Simulation summary

a single interstitial Nb atom in a-Si3N4 (in the +3 charge state, mean over the most stable site of each cell) was studied in DFT-r2SCAN (remark: this method missed its lab check; a learned potential made the glass; the guest binds to a flaw of the glass in some cells), where its minimum interatomic distance to Nb equals 1.99 Å.